Task: estimate the r2SCAN result for In6 Sn1 Zn1 in C2/m.
Answer: electrons per atom (filled shells, Sn 5s) 1.7, band centre from the Fermi level (filled shells, Sn 5s) -6.46 eV, electrons per atom (filled shells, Sn 5p) 2.5 and band centre from the Fermi level (filled shells, Sn 5p) -2.56 eV